Calculated properties

1. Si dangling bond (backed by two Si and one O) with added SH near the interface of HfO2/SiO2 on Si(001), 0.6 Å into the Si from interface 1, the upper (001) face of Si against SiO2: HSE (remark: one site in one model; the site was built around H, so may be tight; a lower structure may be missing; not checked against measurements) passivation reaction energy (negative if exothermic) exchanging atoms with orthorhombic S8 and H2 molecules (Fermi level at mid-gap of Si) -1.44 eV, reaction energy for passivation by H2S with release of 1/2 H2 (EF at Si mid-gap, negative = exothermic) -1.02 eV